- the aqueous cleavage of the Si-O bond of Si(OSiH3)F2-OSiH3 (a cluster model of SiO2) by water (helped by ethylenediamine), 3 further explicit waters, etchant at 1 mol/L, associative path: ωB97M-V/SMD//B3LYP-D4 (remark: this method missed its lab check; the change with temperature is unreliable) activation free energy at 80 °C (largest rise from the reactants or any earlier minimum) 52.1 kJ mol⁻¹, log10 of the per-bond transition state theory rate in s⁻¹ at 80 °C in 1 M etchant 5.2
- gaseous CH2=C=O, name: ketene: ωB97M-V without VV10//ωB97X-D3(BJ) net dipole moment 1.45 D, mean electronic polarisability at zero frequency 4.30 Å3
- an O vacancy with 2 N in place of 2 O beside it near the interface of amorphous Al2O3 on bixbyite In2O3(001), 0.0 Å into the bixbyite In2O3 from interface 1: HSE06 (remark: one site in one model) net spin moment, q = +3 1 μ_B, Hirshfeld spin population of the most spin-polarized atom, N, charge state +3 0.41 μ_B
- antiparallel Bi2Se3/InSe heterobilayer with AbbA AcBaC stacking (Bi2Se3 on top), stacking listed bottom to top, anions in uppercase, layers strained to a common in-plane lattice constant: r2SCAN+rVV10 (remark: not checked against measurements) energy relative to AbbA BaCbA stacking 89.42 meV per unit cell, vertical separation between the closest atomic planes of neighboring layers 3.777 Å, out-of-plane potential difference (top minus bottom, in vacuum) -35.1 mV
- bare Ru(0001), surface Ru atom (bonded to 9 Ru, and to O and C of the adsorbate; level with the adsorbate-free surface's top heavy atom; one of 2 alike) beside the adsorbed product of the step Ru(dmbd)(CO)3 → Ru(dmbd)(CO)2* + CO* (dmbd = 2,3-dimethylbutadiene), coverage 0.99 per nm²: r2SCAN ΔSCF on r2SCAN+rVV10 geometries (remark: its lab check passed, but had no case like this; the product may have lower forms) EB(Ru 3d5/2) (EF = 0, calibrated to one experimental line) 279.82 eV, EB(Ru 3d5/2) − EB(substrate Ru 3d5/2) -0.18 eV, Ru 3d5/2 CLS in the initial-state approximation, relative to the substrate peak -0.11 eV, relaxation contribution to the Ru 3d5/2 chemical shift with respect to the substrate peak -0.07 eV
- oxygen vacancy near the a-HfO2/a-InGaZn4O7 interface, 4.0 Å deep in the a-InGaZn4O7 layer measured from interface 2, bonded to 1 Ga and 2 Zn: TASK (remark: one site in one model; shallow levels aren't counted; includes a wider rearrangement of the stack; a lower structure may be missing) equilibrium trap charge state with EF at Ev of a-InGaZn4O7 2 e, stable charge state at the CBM of amorphous InGaZn4O7 0.00 e
- α-AlF3, Mo in an interstitial position, optimal growth conditions for doping, Mo at 0 eV on a chemical-potential scale where the pure element is 0: r2SCAN with HSE06 band edges (remark: a lower state may be missing; not checked against measurements) ΔEf(q = +1) with the Fermi energy at the VBM 1.84 eV, ΔEf(q = 0) with the Fermi energy at the VBM 9.26 eV, ΔEf(q = -1) with the Fermi energy at the VBM 17.94 eV, ΔEf(q = -2) with the Fermi energy at the VBM 28.14 eV
- clean (111) surface of copper, reaction [C5H7O2]* + Hf(OtBu)4 → OtBu* + [C5H7O2]Hf(OtBu)3* (Hf(OtBu)4 = tetrakis(tert-butoxo)hafnium) at a full inhibitor layer of acetylacetone (enol) (bound by Hacac → C5H7O2* + ½ H2; 2.7 per nm²), supercell area of 1.48 nm²: optB88-vdW//r2SCAN+rVV10 (remark: not checked against measurements; a product has no bond to the surface, and might desorb) energy of the adsorbed products relative to the separated reactants -1.97 eV
- Al_6 cluster on the clean InP(110) surface, unreacted with the surface: HSE06+D3(BJ)//r2SCAN+rVV10 (remark: the same calculation in r2SCAN+rVV10 missed its lab check; may include a change of the surface itself; rests on an intact structure that is metastable against reacting with the surface; the program warned about an electronic state; the flat form isn't level) energy of the heaped or upright form less the flat-lying form 0.25 eV
- N2H4 on a distorted clean cubic TaN(100) surface, coverage 0.65 × 10¹⁴ cm⁻², molecular state: vdW-DF2 (remark: the same calculation in r2SCAN+rVV10 missed its lab check; the thin slab distorts; the surface is metastable, as it has a lower form) Ead (negative values indicate attraction to the surface) -1.27 eV
- a Ge dangling bond (backed by two Si and one Ge) near the interface of SiO2 on relaxed Si0.75Ge0.25(001), 0.9 Å into the Si0.75Ge0.25 from interface 1, total charge +1, reaction: Ge-H + H on an anion → bare Ge + H2: r2SCAN + harmonic transition-state theory (remark: one path at one site in one model; the reactants have a lower arrangement; only H's modes are counted; no tunnelling; the same calculation in HSE06 missed its lab check) forward-rate isotope ratio, H over D, at T = 125 °C 3.3, forward-rate isotope ratio, H over D, at T = 400 °C 2.2
- clean (110) surface of tungsten, trimethylaluminium adsorbed on a full inhibitor layer of (dimethylamino)trimethylsilane (bound by SiMe3(NMe2) → SiC5H14N* + ½ H2; 2.0 per nm²), supercell area of 1.48 nm²: r2SCAN+rVV10 (remark: not checked against measurements) adsorption energy of the intact molecule, negative when bound -0.53 eV
- amorphous indium gallium zinc oxide with an atomic ratio of In:Ga:Zn = 5:1:6, hydroxyl's O at interstitial H (charge +1): LAK on r2SCAN geometries (remark: such values missed their lab check; a learned potential made the glass; some sites include a lasting rearrangement of the glass) mean absolute ¹⁷O NQCC (C_Q) of 16 oxygen sites 5.78 MHz, smallest absolute ¹⁷O quadrupole coupling constant C_Q among 16 sites 3.61 MHz, largest absolute ¹⁷O NQCC (C_Q) of 16 oxygen sites 7.37 MHz, 1σ spread in the magnitude of C_Q(¹⁷O) across 16 sites 1.24 MHz, site-averaged magnitude of C_Q for ¹⁷O coordinated to 2 In and 1 Zn (8 sites) 5.71 MHz, site-averaged magnitude of C_Q for ¹⁷O coordinated to 1 In and 2 Zn (5 sites) 5.43 MHz
- CaCdSn (P-62m), r2SCAN structure: HSE06 + Boltzmann transport with a constant mean free path (remark: not checked against measurements; its Fermi surface is small, so slight doping could change this greatly) [ρ(B) − ρ(0)]/ρ(0) (orbital, B ⊥ J, mean of three axes, Bλ = 100 T nm) 5.0 %, [ρ(B) − ρ(0)]/ρ(0) (orbital, B ⊥ J, mean of three axes, Bλ = 1000 T nm) 180 %, longitudinal orbital MR ratio [ρ(B) − ρ(0)]/ρ(0) at Bℓ = 100 T nm, three-axis mean 1.2 %, longitudinal orbital MR ratio [ρ(B) − ρ(0)]/ρ(0) at Bℓ = 1000 T nm, three-axis mean 18 %
- half-Heusler MgNiSb: r2SCAN (remark: not checked against measurements) ballistic conductance per unit area across the (001) plane 0.709 ×10¹⁵ S/m², ballistic conductance per unit area across the (110) plane 0.697 ×10¹⁵ S/m², ballistic conductance per unit area across the (111) plane 0.738 ×10¹⁵ S/m², direction-averaged specific Sharvin conductance 0.716 ×10¹⁵ S/m²
- single Zn atom on freestanding 1H-WSe2 monolayer with two adjacent Se vacancies in the top Se layer, where the adatom comes to rest from above, 2D periodic sheet model with 79 atoms: r2SCAN+rVV10 HOMO energy relative to the vacuum level on the atom's side -4.81 eV, LUMO level, with the atom-side vacuum level as zero -4.30 eV